Calculated properties

We ran rev-vdW-DF2 on Al(C2H5)2Cl/RhAl(110) with mixed Al/Rh termination (remark: this method missed its lab check on binding energies) and found that its free energy of adsorption with harmonic vibrational contributions at 300 °C and 10 Pa is -0.08 eV and its free energy of adsorption with harmonic vibrational contributions at 400 °C and 10 Pa is 0.20 eV.

We ran rev-vdW-DF2 on SiI3CH3 on the Si/Ti-terminated C54 TiSi2(131) surface (a < b < c setting) (remark: this method missed its lab check on binding energies; an adsorbate has partly split; some starts fell apart, so it may be short-lived) and found that its free energy of adsorption with harmonic vibrational contributions at 200 °C and 10 Pa is -1.46 eV, its free energy of adsorption with harmonic vibrational contributions at 300 °C and 10 Pa is -1.21 eV and its free energy of adsorption with harmonic vibrational contributions at 400 °C and 10 Pa is -0.95 eV.

When CO2* on Al-terminated NiAl(100) is calculated with r2SCAN+rVV10//rev-vdW-DF2 (remark: the same calculation in rev-vdW-DF2 missed its lab check on binding energies), the free energy of adsorption with harmonic vibrational contributions at 200 °C and 10 Pa is -1.21 eV, the free energy of adsorption with harmonic vibrational contributions at 300 °C and 10 Pa is -0.95 eV and the free energy of adsorption with harmonic vibrational contributions at 400 °C and 10 Pa is -0.71 eV.

We ran RPBE//rev-vdW-DF2 on AlCpI2 adsorbed on Al/Cu-terminated θ-CuAl2(101) (remark: the same calculation in rev-vdW-DF2 missed its lab check on binding energies) and found that its free energy of adsorption with harmonic vibrational contributions at 200 °C and 10 Pa is 0.74 eV, its free energy of adsorption with harmonic vibrational contributions at 300 °C and 10 Pa is 1.01 eV and its free energy of adsorption with harmonic vibrational contributions at 400 °C and 10 Pa is 1.27 eV.

When Al(N(CH3)2)2(iPr-amd) adsorbed on Al/Cu-terminated η2-CuAl(001) (axes b < c < a) (iPr-amd: N,N'-diisopropylacetamidinate) is calculated with r2SCAN+rVV10//rev-vdW-DF2 (remark: the same calculation in rev-vdW-DF2 missed its lab check on binding energies), the free energy of adsorption with harmonic vibrational contributions at 200 °C and 10 Pa is -1.01 eV, the free energy of adsorption with harmonic vibrational contributions at 300 °C and 10 Pa is -0.65 eV and the free energy of adsorption with harmonic vibrational contributions at 400 °C and 10 Pa is -0.28 eV.

We ran r2SCAN+rVV10//rev-vdW-DF2 on SiH3F/NiSi(010) (Ni/Si-terminated, axis convention b < a < c) (remark: the same calculation in rev-vdW-DF2 missed its lab check on binding energies) and found that its free energy of adsorption with harmonic vibrational contributions at 200 °C and 10 Pa is 0.10 eV, its free energy of adsorption with harmonic vibrational contributions at 300 °C and 10 Pa is 0.35 eV and its free energy of adsorption with harmonic vibrational contributions at 400 °C and 10 Pa is 0.60 eV.

When Al(C2H5)2(MeCp) adsorbed on Al-terminated D023-ZrAl3(110) is calculated with r2SCAN+rVV10//rev-vdW-DF2 (remark: the same calculation in rev-vdW-DF2 missed its lab check on binding energies; some starts fell apart, so it may be short-lived), the free energy of adsorption with harmonic vibrational contributions at 200 °C and 10 Pa is 0.18 eV, the free energy of adsorption with harmonic vibrational contributions at 300 °C and 10 Pa is 0.47 eV and the free energy of adsorption with harmonic vibrational contributions at 400 °C and 10 Pa is 0.75 eV.

We ran RPBE//rev-vdW-DF2 on SiCl2F2/Ti5Si3(0001) with mixed Si/Ti termination (remark: the same calculation in rev-vdW-DF2 missed its lab check on binding energies; the program warned about an electronic state) and found that its free energy of adsorption with harmonic vibrational contributions at 200 °C and 10 Pa is 0.32 eV, its free energy of adsorption with harmonic vibrational contributions at 300 °C and 10 Pa is 0.58 eV and its free energy of adsorption with harmonic vibrational contributions at 400 °C and 10 Pa is 0.83 eV.

When RuF3 adsorbed on Al/Ru-terminated RuAl(110) is calculated with optB88-vdW//rev-vdW-DF2 (remark: the same calculation in rev-vdW-DF2 missed its lab check on binding energies), the free energy of adsorption with harmonic vibrational contributions at 200 °C and 10 Pa is -3.85 eV, the free energy of adsorption with harmonic vibrational contributions at 300 °C and 10 Pa is -3.54 eV and the free energy of adsorption with harmonic vibrational contributions at 400 °C and 10 Pa is -3.24 eV.

We ran r2SCAN+rVV10//rev-vdW-DF2 on cycloocta-1,5-diene on Rh(100) (cod: 1,5-cyclooctadiene) (remark: the same calculation in rev-vdW-DF2 missed its lab check on binding energies) and found that its free energy of adsorption with harmonic vibrational contributions at 200 °C and 10 Pa is -1.51 eV, its free energy of adsorption with harmonic vibrational contributions at 300 °C and 10 Pa is -1.22 eV and its free energy of adsorption with harmonic vibrational contributions at 400 °C and 10 Pa is -0.93 eV.

We ran optB88-vdW//rev-vdW-DF2 on SiCl3I* on Si-terminated Mo5Si3(110) (remark: the same calculation in rev-vdW-DF2 missed its lab check on binding energies) and found that its free energy of adsorption with harmonic vibrational contributions at 200 °C and 10 Pa is 0.57 eV, its free energy of adsorption with harmonic vibrational contributions at 300 °C and 10 Pa is 0.82 eV and its free energy of adsorption with harmonic vibrational contributions at 400 °C and 10 Pa is 1.07 eV.

When SiH2Br2 on the Sc/Si-terminated ScSi(010) surface (c < a < b setting) is calculated with RPBE//rev-vdW-DF2 (remark: the same calculation in rev-vdW-DF2 missed its lab check on binding energies; an adsorbate has partly split; some starts fell apart, so it may be short-lived), the free energy of adsorption with harmonic vibrational contributions at 200 °C and 10 Pa is -0.99 eV, the free energy of adsorption with harmonic vibrational contributions at 300 °C and 10 Pa is -0.74 eV and the free energy of adsorption with harmonic vibrational contributions at 400 °C and 10 Pa is -0.50 eV.

We ran RPBE//rev-vdW-DF2 on Ni(acac)2 adsorbed on Al-terminated Ni2Al3(10-11) (acac: acetylacetonate) (remark: the same calculation in rev-vdW-DF2 missed its lab check on binding energies) and found that its free energy of adsorption with harmonic vibrational contributions at 200 °C and 10 Pa is -1.60 eV, its free energy of adsorption with harmonic vibrational contributions at 300 °C and 10 Pa is -1.29 eV and its free energy of adsorption with harmonic vibrational contributions at 400 °C and 10 Pa is -0.98 eV.

We ran r2SCAN+rVV10//rev-vdW-DF2 on the SiBr2–MoSi2(110) adsorption system (tetragonal substrate, molybdenum/silicon surface termination) (remark: the same calculation in rev-vdW-DF2 missed its lab check on binding energies; some starts fell apart, so it may be short-lived) and found that its free energy of adsorption with harmonic vibrational contributions at 200 °C and 10 Pa is -1.87 eV, its free energy of adsorption with harmonic vibrational contributions at 300 °C and 10 Pa is -1.61 eV and its free energy of adsorption with harmonic vibrational contributions at 400 °C and 10 Pa is -1.34 eV.

We ran rev-vdW-DF2 on surface-bound SiH3N(C(CH3)(NCH(CH3)2))(CH(CH3)2) on the Cu(111) slab (remark: this method missed its lab check on binding energies; a lower, chelated state may have been missed) and found that its free energy of adsorption with harmonic vibrational contributions at 200 °C and 10 Pa is 0.57 eV, its free energy of adsorption with harmonic vibrational contributions at 300 °C and 10 Pa is 0.88 eV and its free energy of adsorption with harmonic vibrational contributions at 400 °C and 10 Pa is 1.19 eV.

When CH2CNH on Pt(111) is calculated with optB88-vdW//rev-vdW-DF2 (remark: the same calculation in rev-vdW-DF2 missed its lab check on binding energies), the free energy of adsorption with harmonic vibrational contributions at 200 °C and 10 Pa is -0.45 eV, the free energy of adsorption with harmonic vibrational contributions at 300 °C and 10 Pa is -0.16 eV and the free energy of adsorption with harmonic vibrational contributions at 400 °C and 10 Pa is 0.13 eV.

When H2 on Ir(100) is calculated with r2SCAN+rVV10//rev-vdW-DF2 (remark: the same calculation in rev-vdW-DF2 missed its lab check on binding energies; some starts fell apart, so it may be short-lived), the free energy of adsorption with harmonic vibrational contributions at 200 °C and 10 Pa is 0.64 eV, the free energy of adsorption with harmonic vibrational contributions at 300 °C and 10 Pa is 0.77 eV and the free energy of adsorption with harmonic vibrational contributions at 400 °C and 10 Pa is 0.90 eV.

When CH3C(CH2)CH3/HfN(100) with mixed Hf/N termination is calculated with rev-vdW-DF2 (remark: this method missed its lab check on binding energies), the free energy of adsorption with harmonic vibrational contributions at 200 °C and 10 Pa is 0.31 eV, the free energy of adsorption with harmonic vibrational contributions at 300 °C and 10 Pa is 0.57 eV and the free energy of adsorption with harmonic vibrational contributions at 400 °C and 10 Pa is 0.82 eV.

When Si-terminated HfSi(210) (lattice constants b < c < a) with adsorbed SiH3OCH3 is calculated with r2SCAN+rVV10//rev-vdW-DF2 (remark: the same calculation in rev-vdW-DF2 missed its lab check on binding energies), the free energy of adsorption with harmonic vibrational contributions at 200 °C and 10 Pa is -0.46 eV, the free energy of adsorption with harmonic vibrational contributions at 300 °C and 10 Pa is -0.19 eV and the free energy of adsorption with harmonic vibrational contributions at 400 °C and 10 Pa is 0.08 eV.

When Al(CH3)Cl2 on Co(0001) is calculated with r2SCAN+rVV10//rev-vdW-DF2 (remark: the same calculation in rev-vdW-DF2 missed its lab check on binding energies; a bond is so stretched that an adsorbate may be little more than its pieces; some starts fell apart, so it may be short-lived), the free energy of adsorption with harmonic vibrational contributions at 200 °C and 10 Pa is -0.77 eV, the free energy of adsorption with harmonic vibrational contributions at 300 °C and 10 Pa is -0.52 eV and the free energy of adsorption with harmonic vibrational contributions at 400 °C and 10 Pa is -0.27 eV.

We ran rev-vdW-DF2 on Ni(PF3)4* on Si-terminated NiSi2(111) (remark: this method missed its lab check on binding energies) and found that its free energy of adsorption with harmonic vibrational contributions at 200 °C and 10 Pa is 0.83 eV, its free energy of adsorption with harmonic vibrational contributions at 300 °C and 10 Pa is 1.09 eV and its free energy of adsorption with harmonic vibrational contributions at 400 °C and 10 Pa is 1.35 eV.

When Al(iPr-amd)(CH3)2 adsorbed on Al/Co-terminated CoAl(110) (iPr-amd: N,N'-diisopropylacetamidinate) is calculated with r2SCAN+rVV10//rev-vdW-DF2 (remark: the same calculation in rev-vdW-DF2 missed its lab check on binding energies; the slab's lower magnetic state isn't used), the free energy of adsorption with harmonic vibrational contributions at 200 °C and 10 Pa is 0.08 eV.